Calculated properties

DFT-LDA gives orthorhombic ordered Ga0.6Al0.4As (#44) a calculated smallest direct gap of 0.856 eV. In experiments on Ga0.6Al0.4As (alloy, F-43m), the band gap is 1.92 eV (film, 296 K, band-edge photoluminescence peak energy, composition by AES). vdW-DF-cx predicts that orthorhombic La2MgO4 (#74) (on the lattice of MgY2O4) has a calculated smallest direct gap of 2.241 eV. evGW@r2SCAN predicts that rhombohedral ordered Mg0.5Cd0.5O (#160) has a calculated smallest direct gap of 2.743 eV. HSE06 hybrid DFT gives cubic trilithium arsenide (#223) (on the lattice of Li3P) a calculated smallest direct gap of 1.498 eV.